## TaCo6Al5 in Cmmm, neutral Al vacancy (site 3 of 3), 36-atom cell, from the pure elements
PET-OMat-S (machine-learned potential) results
defect formation energy: 2.71 eV